Calculated properties

We ran r2SCAN+rVV10 on B-type yttrium sesquioxide and found that its net magnetic moment μ is 0.00 μB/atom.
When AgCu$_{2}$TaSe$_{4}$ [P$\bar{4}$2m] is calculated with r2SCAN, the net magnetic moment μ is 0.00 μB/atom.
We ran r2SCAN+U on YCu$_{3}$Cr$_{4}$O$_{12}$ [Im$\bar{3}$] and found that its net magnetic moment μ is 0.00 μB/atom.
We ran HSEsol on In$_{8}$Tc(PF$_{6}$)$_{7}$F$_{6}$ [P$\bar{1}$] (remark: the magnetic order is undecided) and found that its net magnetic moment μ is 0.03 μB/atom.
We ran r2SCAN on Ni$_{5}$CuSi$_{3}$ [P6$_{3}$/mcm] and found that its net magnetic moment μ is 0.00 μB/atom.
When BiIn$_{2}$Te$_{3}$ [P$\bar{3}$m1] is calculated with r2SCAN+rVV10, the net magnetic moment μ is 0.00 μB/atom.
We ran r2SCAN on ScZr$_{2}$Sn [P4/mmm] (remark: the magnetic order is undecided) and found that its net magnetic moment μ is 0.00 μB/atom.
When Ti$_{3}$NiZn$_{2}$ [P4/mmm] is calculated with r2SCAN+rVV10, the net magnetic moment μ is 0.24 μB/atom.